{"formula": "monoclinic Ga₂In₂AgLi₂NaS₈", "sg": "C2", "xc": "PBEsol", "remark": "doubtful", "direction-averaged hole mass mh (harmonic mean) [m_e]": 0.640}